Relaxed structures from a DFT study of the etch step (*Ge)GeBr3 → *GeBr + GeBr2(g) (GeBr2 leaving; once the site has reacted with 2 HBr) on Ge(100)-(2×1), with one H on each dimer atom

They can include metastable forms, forms that only their symmetry keeps from distorting, and reference structures, such as a clean host or a free molecule. Many lattices were held, and may come from another functional. Learned potentials proposed many of the starting structures, and made any amorphous part.

A slab (3 Br, 56 Ge and 25 H atoms), relaxed in r2SCAN+rVV10 with the first 32 atoms held:
84
Lattice="11.3135 0 0 0 11.3135 0 0 0 25" pbc="T T F"
H 3.677 0.849 6.007
H 9.331 0.846 6
H 4.808 1.98 6.007
H 10.467 1.982 6
H 0.846 3.674 6
H 6.505 3.677 6.007
H 1.982 4.811 6
H 7.637 4.808 6.007
H 3.674 6.503 6
H 9.334 6.505 6.007
H 4.811 7.639 6
H 10.465 7.637 6.007
H 0.849 9.334 6.007
H 6.503 9.331 6
H 1.98 10.465 6.007
H 7.639 10.467 6
Ge 2.828 0 6.937
Ge 8.485 0 6.937
Ge 0 2.828 6.937
Ge 5.657 2.828 6.937
Ge 2.828 5.657 6.937
Ge 8.485 5.657 6.937
Ge 0 8.485 6.937
Ge 5.657 8.485 6.937
Ge 1.414 1.414 8.352
Ge 7.071 1.414 8.352
Ge 4.243 4.243 8.352
Ge 9.899 4.243 8.352
Ge 1.414 7.071 8.352
Ge 7.071 7.071 8.352
Ge 4.243 9.899 8.352
Ge 9.899 9.899 8.352
Ge 0.03 5.635 9.749
Ge 5.668 0.011 9.782
Ge 11.29 0.02 9.758
Ge 2.838 2.846 9.772
Ge 8.502 2.796 9.764
Ge 5.622 5.678 9.764
Ge 2.85 8.448 9.759
Ge 8.464 8.5 9.759
Ge 7.068 4.25 11.089
Ge 9.918 7.066 11.083
Ge 1.418 9.891 11.076
Ge 4.278 1.476 11.186
Ge 1.434 4.241 11.229
Ge 7.052 9.893 11.23
Ge 9.894 1.407 11.257
Ge 4.224 7.054 11.274
Ge 8.509 5.63 12.426
Ge 2.841 11.291 12.444
Ge 11.312 8.489 12.457
Ge 5.725 2.924 12.619
Ge 0.033 2.837 12.667
Ge 5.64 8.488 12.69
Ge 8.455 11.291 12.691
Ge 2.765 5.676 12.76
Ge 7.175 7.009 13.896
Ge 1.447 1.278 13.956
Ge 9.866 4.304 13.965
Ge 9.931 9.799 13.991
Ge 4.148 9.95 14.02
Ge 7.031 1.453 14.07
Ge 4.15 4.129 14.142
Ge 1.286 7.171 14.069
H 6.379 5.925 14.645
Ge 5.132 0.476 15.29
Ge 3.278 2.141 15.3
Ge 10.71 6.192 15.277
Ge 8.954 7.947 15.252
Ge 2.259 9.045 15.3
Ge 0.466 10.776 15.252
Ge 8.56 2.827 15.377
H 9.549 1.893 16.109
H 7.827 3.669 16.428
Ge 4.554 5.227 16.407
H 5.483 0.088 16.743
H 2.848 2.445 16.745
H 10.96 5.811 16.748
H 8.552 8.348 16.685
H 0.097 11.206 16.689
H 2.606 8.713 16.762
Br 5.415 7.335 16.986
Br 2.366 5.412 17.218
Br 5.525 3.763 17.95

A slab (3 Br, 56 Ge and 25 H atoms), relaxed in r2SCAN+rVV10 with the first 32 atoms held:
84
Lattice="11.3135 0 0 0 11.3135 0 0 0 27.5" pbc="T T F"
H 3.677 0.849 6.007
H 9.331 0.846 6
H 4.808 1.98 6.007
H 10.467 1.982 6
H 0.846 3.674 6
H 6.505 3.677 6.007
H 1.982 4.811 6
H 7.637 4.808 6.007
H 3.674 6.503 6
H 9.334 6.505 6.007
H 4.811 7.639 6
H 10.465 7.637 6.007
H 0.849 9.334 6.007
H 6.503 9.331 6
H 1.98 10.465 6.007
H 7.639 10.467 6
Ge 2.828 0 6.937
Ge 8.485 0 6.937
Ge 0 2.828 6.937
Ge 5.657 2.828 6.937
Ge 2.828 5.657 6.937
Ge 8.485 5.657 6.937
Ge 0 8.485 6.937
Ge 5.657 8.485 6.937
Ge 1.414 1.414 8.352
Ge 7.071 1.414 8.352
Ge 4.243 4.243 8.352
Ge 9.899 4.243 8.352
Ge 1.414 7.071 8.352
Ge 7.071 7.071 8.352
Ge 4.243 9.899 8.352
Ge 9.899 9.899 8.352
Ge 0.025 5.64 9.747
Ge 5.666 0.016 9.783
Ge 11.286 0.024 9.76
Ge 2.839 2.846 9.772
Ge 8.499 2.798 9.764
Ge 5.622 5.679 9.764
Ge 2.845 8.457 9.757
Ge 8.465 8.495 9.76
Ge 7.063 4.247 11.09
Ge 9.914 7.059 11.09
Ge 1.415 9.897 11.076
Ge 4.275 1.477 11.195
Ge 1.422 4.235 11.217
Ge 7.049 9.891 11.223
Ge 9.89 1.412 11.261
Ge 4.227 7.065 11.267
Ge 8.505 5.619 12.433
Ge 11.303 8.495 12.454
Ge 2.835 11.292 12.45
Ge 5.723 2.933 12.634
Ge 0.026 2.843 12.673
Ge 2.745 5.684 12.727
Ge 5.637 8.497 12.696
Ge 8.441 11.294 12.685
Ge 7.173 7.01 13.896
Ge 1.434 1.274 13.958
Ge 9.859 4.301 13.986
Ge 9.922 9.804 13.99
Ge 4.14 9.951 14.029
Ge 7.025 1.453 14.084
Ge 4.105 4.134 14.11
Ge 1.273 7.167 14.058
H 6.382 5.909 14.643
Ge 5.12 0.482 15.3
Ge 3.261 2.148 15.299
Ge 10.707 6.193 15.288
Ge 8.952 7.948 15.252
Ge 2.251 9.031 15.299
Ge 0.464 10.764 15.256
Ge 8.699 2.67 15.369
H 9.778 1.613 15.705
Ge 4.527 5.285 16.331
H 2.838 2.471 16.742
H 8.201 3.275 16.685
H 8.541 8.338 16.686
H 0.102 11.192 16.694
H 5.469 0.108 16.757
H 10.977 5.824 16.758
H 2.58 8.691 16.763
Br 5.351 7.414 16.899
Br 2.397 5.391 17.3
Br 5.684 3.831 17.746

A slab (3 Br, 56 Ge and 25 H atoms), relaxed in r2SCAN+rVV10 with the first 32 atoms held:
84
Lattice="11.3135 0 0 0 11.3135 0 0 0 27.5" pbc="T T F"
H 3.677 0.849 6.007
H 9.331 0.846 6
H 4.808 1.98 6.007
H 10.467 1.982 6
H 0.846 3.674 6
H 6.505 3.677 6.007
H 1.982 4.811 6
H 7.637 4.808 6.007
H 3.674 6.503 6
H 9.334 6.505 6.007
H 4.811 7.639 6
H 10.465 7.637 6.007
H 0.849 9.334 6.007
H 6.503 9.331 6
H 1.98 10.465 6.007
H 7.639 10.467 6
Ge 2.828 0 6.937
Ge 8.485 0 6.937
Ge 0 2.828 6.937
Ge 5.657 2.828 6.937
Ge 2.828 5.657 6.937
Ge 8.485 5.657 6.937
Ge 0 8.485 6.937
Ge 5.657 8.485 6.937
Ge 1.414 1.414 8.352
Ge 7.071 1.414 8.352
Ge 4.243 4.243 8.352
Ge 9.899 4.243 8.352
Ge 1.414 7.071 8.352
Ge 7.071 7.071 8.352
Ge 4.243 9.899 8.352
Ge 9.899 9.899 8.352
Ge 5.667 0.006 9.749
Ge 11.284 0.026 9.761
Ge 2.832 2.847 9.771
Ge 8.502 2.804 9.764
Ge 0.027 5.636 9.77
Ge 5.626 5.678 9.767
Ge 2.851 8.452 9.758
Ge 8.471 8.487 9.762
Ge 4.261 1.431 11.143
Ge 7.062 4.243 11.097
Ge 9.88 7.029 11.123
Ge 1.406 9.885 11.069
Ge 7.068 9.926 11.188
Ge 9.89 1.421 11.264
Ge 1.454 4.247 11.259
Ge 4.255 7.082 11.275
Ge 11.297 8.478 12.443
Ge 2.809 11.296 12.441
Ge 5.725 2.836 12.545
Ge 8.439 5.624 12.51
Ge 0.002 2.866 12.685
Ge 5.662 8.568 12.656
Ge 8.451 11.289 12.689
Ge 2.827 5.702 12.781
Ge 1.393 1.271 13.949
Ge 7.161 7.137 13.93
Ge 4.149 3.965 14.034
Ge 9.827 4.302 14.034
Ge 1.276 7.156 14.049
Ge 9.935 9.792 13.983
Ge 4.14 9.975 14.008
Ge 7.005 1.427 14.079
H 6.213 6.279 14.767
Ge 0.438 10.778 15.247
Ge 5.087 0.485 15.318
Ge 3.199 2.125 15.295
Ge 10.732 6.184 15.316
Ge 8.989 7.971 15.286
Ge 2.236 9.053 15.256
Ge 8.664 2.644 15.397
H 9.753 1.59 15.715
Br 5.505 4.382 16.092
Ge 4.056 6.75 16.41
H 2.809 2.611 16.702
H 8.152 3.193 16.735
H 8.606 8.39 16.716
H 2.595 8.742 16.739
H 0.091 11.188 16.694
H 5.447 0.095 16.765
H 11.109 5.818 16.762
Br 5.661 7.931 17.727
Br 2.627 5.815 18.075

A slab (1 Br, 55 Ge and 25 H atoms), relaxed in r2SCAN+rVV10 with the first 32 atoms held:
81
Lattice="11.3135 0 0 0 11.3135 0 0 0 27.5" pbc="T T F"
H 3.677 0.848 6.007
H 9.331 0.846 6
H 4.808 1.98 6.007
H 10.467 1.982 6
H 0.846 3.674 6
H 6.505 3.677 6.007
H 1.982 4.811 6
H 7.637 4.808 6.007
H 3.674 6.503 6
H 9.334 6.505 6.007
H 4.811 7.639 6
H 10.465 7.637 6.007
H 0.848 9.334 6.007
H 6.503 9.331 6
H 1.98 10.465 6.007
H 7.639 10.467 6
Ge 2.828 0 6.937
Ge 8.485 0 6.937
Ge 0 2.828 6.937
Ge 5.657 2.828 6.937
Ge 2.828 5.657 6.937
Ge 8.485 5.657 6.937
Ge 0 8.485 6.937
Ge 5.657 8.485 6.937
Ge 1.414 1.414 8.352
Ge 7.071 1.414 8.352
Ge 4.243 4.243 8.352
Ge 9.899 4.243 8.352
Ge 1.414 7.071 8.352
Ge 7.071 7.071 8.352
Ge 4.243 9.899 8.352
Ge 9.899 9.899 8.352
Ge 0.013 5.638 9.745
Ge 5.666 0.017 9.786
Ge 11.289 0.022 9.76
Ge 2.828 2.843 9.77
Ge 8.503 2.799 9.768
Ge 5.633 5.677 9.764
Ge 2.857 8.45 9.758
Ge 8.466 8.498 9.764
Ge 7.079 4.254 11.101
Ge 9.909 7.059 11.099
Ge 1.422 9.893 11.072
Ge 4.276 1.486 11.191
Ge 1.396 4.226 11.211
Ge 7.06 9.9 11.232
Ge 9.892 1.405 11.266
Ge 4.245 7.06 11.267
Ge 2.84 11.291 12.445
Ge 8.512 5.624 12.468
Ge 0.004 8.489 12.452
Ge 5.721 2.942 12.622
Ge 0.017 2.819 12.7
Ge 2.754 5.657 12.679
Ge 5.673 8.489 12.699
Ge 8.468 11.286 12.71
Ge 7.217 7.039 13.944
Ge 1.442 1.247 13.979
Ge 9.858 4.29 14.022
Ge 1.318 7.148 14.015
Ge 9.968 9.797 14.014
Ge 4.163 9.95 14.007
Ge 7.023 1.458 14.067
Ge 4.053 4.107 14.09
H 6.424 6.065 14.822
Ge 5.119 0.486 15.286
Ge 3.26 2.152 15.295
Ge 10.791 6.171 15.291
Ge 9.029 7.943 15.279
Ge 2.303 8.987 15.282
Ge 0.51 10.732 15.278
Ge 8.438 2.894 15.435
Br 4.409 5.424 16.068
H 9.34 2.037 16.349
H 7.555 3.783 16.334
H 5.474 0.102 16.741
H 2.869 2.552 16.731
H 11.189 5.797 16.737
H 8.616 8.327 16.717
H 2.68 8.606 16.73
H 0.141 11.154 16.719

A slab (1 Br, 55 Ge and 25 H atoms), relaxed in r2SCAN+rVV10 with the first 32 atoms held:
81
Lattice="11.3135 0 0 0 11.3135 0 0 0 27.5" pbc="T T F"
H 3.677 0.848 6.007
H 9.331 0.846 6
H 4.808 1.98 6.007
H 10.467 1.982 6
H 0.846 3.674 6
H 6.505 3.677 6.007
H 1.982 4.811 6
H 7.637 4.808 6.007
H 3.674 6.503 6
H 9.334 6.505 6.007
H 4.811 7.639 6
H 10.465 7.637 6.007
H 0.848 9.334 6.007
H 6.503 9.331 6
H 1.98 10.465 6.007
H 7.639 10.467 6
Ge 2.828 0 6.937
Ge 8.485 0 6.937
Ge 0 2.828 6.937
Ge 5.657 2.828 6.937
Ge 2.828 5.657 6.937
Ge 8.485 5.657 6.937
Ge 0 8.485 6.937
Ge 5.657 8.485 6.937
Ge 1.414 1.414 8.352
Ge 7.071 1.414 8.352
Ge 4.243 4.243 8.352
Ge 9.899 4.243 8.352
Ge 1.414 7.071 8.352
Ge 7.071 7.071 8.352
Ge 4.243 9.899 8.352
Ge 9.899 9.899 8.352
Ge 0.012 5.639 9.745
Ge 5.665 0.018 9.785
Ge 11.289 0.022 9.76
Ge 2.828 2.844 9.769
Ge 8.502 2.8 9.768
Ge 5.632 5.678 9.763
Ge 2.857 8.45 9.757
Ge 8.465 8.499 9.763
Ge 7.076 4.254 11.1
Ge 9.906 7.059 11.098
Ge 1.422 9.893 11.07
Ge 4.275 1.486 11.19
Ge 1.395 4.228 11.21
Ge 7.059 9.901 11.23
Ge 9.892 1.406 11.265
Ge 4.243 7.059 11.268
Ge 0 8.492 12.448
Ge 2.839 11.292 12.444
Ge 8.509 5.624 12.468
Ge 5.717 2.945 12.62
Ge 0.015 2.823 12.698
Ge 2.751 5.658 12.679
Ge 5.672 8.491 12.697
Ge 8.464 11.29 12.707
Ge 7.217 7.043 13.942
Ge 1.44 1.251 13.976
Ge 9.856 4.295 14.022
Ge 1.315 7.154 14.009
Ge 9.965 9.804 14.009
Ge 4.164 9.952 14.006
Ge 7.02 1.462 14.064
Ge 4.049 4.107 14.089
H 6.424 6.073 14.824
Ge 5.12 0.488 15.285
Ge 3.258 2.151 15.294
Ge 10.791 6.179 15.286
Ge 9.028 7.95 15.275
Ge 2.302 8.991 15.277
Ge 0.508 10.735 15.275
Ge 8.452 2.88 15.431
Br 4.411 5.422 16.065
H 9.378 1.993 16.293
H 7.597 3.74 16.383
H 5.479 0.105 16.739
H 2.865 2.549 16.73
H 11.194 5.804 16.73
H 8.615 8.333 16.713
H 2.678 8.606 16.724
H 0.14 11.156 16.716

A slab (1 Br, 55 Ge and 25 H atoms), relaxed in r2SCAN+rVV10 with the first 32 atoms held:
81
Lattice="11.3135 0 0 0 11.3135 0 0 0 27.5" pbc="T T F"
H 3.677 0.849 6.007
H 9.331 0.846 6
H 4.808 1.98 6.007
H 10.467 1.982 6
H 0.846 3.674 6
H 6.505 3.677 6.007
H 1.982 4.811 6
H 7.637 4.808 6.007
H 3.674 6.503 6
H 9.334 6.505 6.007
H 4.811 7.639 6
H 10.465 7.637 6.007
H 0.849 9.334 6.007
H 6.503 9.331 6
H 1.98 10.465 6.007
H 7.639 10.467 6
Ge 2.828 0 6.937
Ge 8.485 0 6.937
Ge 0 2.828 6.937
Ge 5.657 2.828 6.937
Ge 2.828 5.657 6.937
Ge 8.485 5.657 6.937
Ge 0 8.485 6.937
Ge 5.657 8.485 6.937
Ge 1.414 1.414 8.352
Ge 7.071 1.414 8.352
Ge 4.243 4.243 8.352
Ge 9.899 4.243 8.352
Ge 1.414 7.071 8.352
Ge 7.071 7.071 8.352
Ge 4.243 9.899 8.352
Ge 9.899 9.899 8.352
Ge 0.013 5.638 9.743
Ge 5.667 0.016 9.786
Ge 11.29 0.022 9.759
Ge 2.829 2.843 9.77
Ge 8.503 2.799 9.767
Ge 5.633 5.676 9.762
Ge 2.857 8.45 9.757
Ge 8.465 8.498 9.762
Ge 7.079 4.253 11.099
Ge 9.908 7.058 11.096
Ge 1.421 9.892 11.07
Ge 4.277 1.486 11.191
Ge 1.393 4.225 11.208
Ge 7.06 9.897 11.231
Ge 9.892 1.404 11.265
Ge 4.243 7.057 11.266
Ge 0 8.49 12.448
Ge 2.842 11.289 12.442
Ge 8.512 5.624 12.465
Ge 5.721 2.945 12.621
Ge 0.017 2.819 12.698
Ge 2.75 5.656 12.675
Ge 5.672 8.485 12.697
Ge 8.465 11.287 12.707
Ge 7.219 7.039 13.943
Ge 1.445 1.248 13.975
Ge 9.86 4.294 14.018
Ge 1.316 7.15 14.009
Ge 9.967 9.802 14.011
Ge 4.166 9.949 14.004
Ge 7.024 1.461 14.064
Ge 4.05 4.11 14.087
H 6.432 6.058 14.819
Ge 5.122 0.486 15.283
Ge 3.263 2.151 15.292
Ge 10.792 6.176 15.286
Ge 9.029 7.947 15.277
Ge 2.304 8.987 15.275
Ge 0.511 10.734 15.275
Ge 8.447 2.89 15.429
Br 4.399 5.439 16.058
H 9.358 2.025 16.327
H 7.572 3.771 16.344
H 5.477 0.102 16.738
H 2.87 2.551 16.728
H 11.192 5.8 16.731
H 8.615 8.331 16.714
H 2.679 8.601 16.722
H 0.142 11.156 16.715
